DFT results

SiO2 on Si0.75Ge0.25(110) strained to the silicon lattice, Si dangling bond (backed by three Si, a centre of the Pb family) with N in place of the Si near the interface, 1.0 Å into the Si0.75Ge0.25 from interface 1 by TASK (remark: one site in one model; one charge is only metastable; the same calculation in HSE06 missed its lab check) -> defect transition level (0/-2) above EV of Si0.75Ge0.25 1.41 eV